DFT results

reaction Ni(CH3CH(CH2)CH3)Cl* → Ni(CH3C(CH2)CH3)Cl* + H* on Al/Ni-terminated NiAl(110) | r2SCAN+rVV10//rev-vdW-DF2 (remark: the same calculation in rev-vdW-DF2 missed its lab check; the barrier may be too low, as DFT didn't follow the whole path) | E$_a$ from the adsorbed reactant: 0.43 eV
HfO2/SiO2 on Si(110), Si atom (bonded to 3 Si at 2.31 to 2.33 Å; 0.0 Å from the defect's centre; 0.6 Å into the Si from the Si/SiO2 interface at the channel's lower face) at a Si dangling bond (backed by three Si, a centre of the Pb family) (charge -1; 0.6 Å into the Si from the Si/SiO2 interface at the channel's lower face) in a stack | hybrid DFT (HSE06) (remark: one small model of the interface) | IAO partial charge on Si in the ground state: -0.36 e
O vacancy near the interface between amorphous Al$_2$O$_3$ and bixbyite In$_2$O$_3$(001), Al$_2$O$_3$ on top, 0.0 Å into the amorphous Al2O3 from interface 2, total charge 0, reaction: the O vacancy + H2 → 2 H on its cations | hybrid DFT (HSE06) (remark: one path at one site in one model; not checked against measurements) | E$_{IS}$ relative to neutral site + H$_2$(g): 1.07 eV | E$_{TS}$ − E(site⁰) − E(H$_2$, gas): 1.44 eV | energy change from the isolated neutral site and gaseous H$_2$ to the final state: 0.71 eV
adsorbate-free CoSi$_2$(111) cut to expose an intact Si-Co-Si sandwich layer, S atom (bonded to C, and to Si of the surface) of intact adsorbed COS, adsorbed at an areal density of 0.91/nm² | r2SCAN ΔSCF on r2SCAN+rVV10 geometries (remark: not checked against measurements; at best metastable, as a reacted form is lower) | ΔE$_B$(S 2p3/2) relative to C-bonded S in COS gas with the surface's pre-adsorption work function added: -3.54 eV | initial-state S 2p3/2 chemical shift referenced to C-bonded S in the free COS molecule, after adding the surface's pre-adsorption work function: 0.28 eV | final-state relaxation contribution to the S 2p3/2 chemical shift from sulfur bonded to carbon in the free COS molecule, vacuum-referenced by adding the adsorbate-free surface's work function: -3.82 eV